Computed values

Calculations on a (001)-oriented surface of Fe$_{8}$Ga (I4/mmm) with DFT-r2SCAN yield a work function of 3.90 eV.
Calculations on the (111) surface of Ni2CuZn2Si (P4/mmm) (no spin) with DFT-PBEsol yield a work function of 4.64 eV.
With DFT-r2SCAN, we obtain for the (0001) surface of Zr2C (P-3m1) a work function of 3.69 eV.
With DFT-r2SCAN, we obtain for a (001)-oriented surface of Ru$_{2}$PdPt (P2/m) a work function of 5.09 eV.
Calculations on a (10$\bar{1}$)-oriented surface of Y$_{6}$RhSe$_{5}$ (C2/m) with DFT-r2SCAN yield a work function of 2.90 eV.
With DFT-r2SCAN, we obtain for a (100)-oriented surface of Sc$_{3}$C$_{2}$ (C2/m) a work function of 3.36 eV.
With DFT-r2SCAN, we obtain for a (210)-oriented surface of MgGaAl (Pnma) a work function of 3.98 eV.
Calculations on a (011)-oriented surface of SrCa$_{2}$Be$_{2}$ZnSi$_{3}$ (Cmcm) with DFT (LDA) yield a work function of 3.73 eV.
With DFT-r2SCAN, we obtain for the (010) surface of Sm2Pt3Ge5 (Ibam) a work function of 4.27 eV.
With DFT-r2SCAN, we obtain for the (10-12) surface of Sc2Os3Al (P63/mmc) a work function of 3.86 eV.
With DFT-r2SCAN, we obtain for a (110)-oriented PtCu2SiSe4 surface (I-42m) a work function of 5.47 eV.
Calculations on the (112) surface of Ta4Mo3Os (Pmmm) with DFT-r2SCAN yield a work function of 4.63 eV.
With DFT-r2SCAN, we obtain for the (02-21) surface of Mg2CuZn3 (R-3m) a work function of 4.17 eV.
Calculations on a (010)-oriented surface of Cu$_{2}$HgSiO$_{4}$ (Pmn2$_{1}$) with DFT-r2SCAN yield a work function of 4.81 eV.
Calculations on a (001)-oriented surface of Cs$_{3}$Ir$_{4}$P$_{4}$ (I4/mmm) with r²SCAN+rVV10 yield a work function of 2.43 eV.
Calculations on a (112)-oriented surface of Re$_{2}$OsGeAs$_{6}$ (I4/mmm) with r²SCAN+rVV10 yield a work function of 4.95 eV.
Calculations on a (20$\bar{2}$7)-oriented surface of Mo$_{2}$Tc$_{2}$C$_{3}$ (P6$_{3}$/mmc) with DFT-PBEsol yield a work function of 4.47 eV.
With DFT-r2SCAN, we obtain for a (101)-oriented surface of HfTa$_{2}$Ga$_{4}$ (I4/mmm) a work function of 4.55 eV.
With DFT-PBEsol, we obtain for a (0001)-oriented surface of Ta$_{4}$GeC$_{3}$ (P6$_{3}$/mmc) a work function of 5.08 eV.
With DFT-r2SCAN, we obtain for a (110)-oriented surface of RuC$_{53}$ (F$\bar{4}$3m) a work function of 4.65 eV.
With DFT-r2SCAN, we obtain for a (110)-oriented surface of MgCoGa$_{2}$ (Pnma) (no spin) a work function of 4.18 eV.
Calculations on a (001)-oriented surface of Ba$_{2}$Nb$_{7}$O$_{6}$N$_{4}$ (I4/mmm) with DFT-r2SCAN yield a work function of 1.26 eV.
With DFT-PBEsol, we obtain for the (211) surface of Pd6Ga2B (Fm-3m) a work function of 4.83 eV.
With r²SCAN+rVV10, we obtain for the (0001) surface of Sc3Sn4N2 (P-3m1) a work function of 3.92 eV.
Calculations on the (103) surface of VFePt2 (P4/mmm) with DFT-r2SCAN yield a work function of 4.69 eV.
With r²SCAN+D4, we obtain for a (0001)-oriented surface of Bi$_{2}$Se (P$\bar{3}$m1) a work function of 4.41 eV.
With DFT-r2SCAN, we obtain for the (01-11) surface of LaZr2N3 (P-3m1) a work function of 2.31 eV.
Calculations on a (100)-oriented surface of Zr$_{6}$Pd$_{7}$Sn$_{10}$ (C222) with DFT-r2SCAN yield a work function of 4.84 eV.
With DFT-r2SCAN, we obtain for a (10$\bar{1}$1)-oriented surface of Ta$_{2}$WC$_{3}$ (R$\bar{3}$m) a work function of 4.87 eV.
With DFT-r2SCAN, we obtain for a (001)-oriented surface of CoPt (C2/m) a work function of 5.13 eV.
With r²SCAN+rVV10, we obtain for the (0001) surface of Sr2Mg12Mn4Rh9Pd8 (P-3m1) a work function of 2.49 eV.
With r²SCAN+rVV10, we obtain for a (10$\bar{1}$0)-oriented surface of Cd$_{2}$Zn (P$\bar{3}$m1) a work function of 4.03 eV.